Simulation summary

Within DFT (PBEsol), W₂MoCrN₄ (P3̄m1, #164) (+0.75% axial strain in the [112̄0] direction) (remark: doubtful) is found to have an average DOS within approximately ±0.2 eV of the Fermi level of 0.459 states/eV per atom, a strain energy of 0.874 meV per atom and a uniaxial stress (tension positive) of 4.297 GPa.
Within DFT (r2SCAN), ordered CoP₀.₅Sb₀.₅ (P6̄m2, #187) is found to have an average DOS within approximately ±0.2 eV of the Fermi level of 0.610 states/eV per atom and a Fermi velocity averaged over the Fermi surface of 4.806 10⁵ m/s.